First-principles data

An In atom (neighbours O at 2.16, 2.19, 2.20, 2.21 and 2.24 Å; H at 1.89 Å; nearest metal Ga at 3.09 Å; 1.89 Å from the defect) at interstitial H (charge -1; as H on metal; nearest metals In at 1.9 Å, In at 2.0 Å, Ga at 2.7 Å, Ga at 2.8 Å and Zn at 3.0 Å) in amorphous InGaZnO4 generated with a cooling rate of 3 K/ps was studied in r2SCAN ΔSCF (remark: not checked against measurements; a learned potential made the glass; usually not the lowest form at this charge; without the cell's charged background, about 0.2 eV higher per unit of positive charge), where its In 3d chemical shift in binding energy, referenced to the average of all In sites in the defect-free film equals -0.22 eV.